1. NpNi₄Hg [F-43m]: r2SCAN meta-GGA net moment 0.00 μB/atom
2. Zn5Ga6 [C2/m]: r2SCAN meta-GGA mean Bader charge (Zn) 0.08 e, mean Bader charge (Ga) -0.07 e
3. ScNiIn₂ [Cmcm]: r2SCAN meta-GGA bulk modulus 98 GPa
4. FeMo₃S₄ [P-1]: r2SCAN meta-GGA net moment 0.00 μB/atom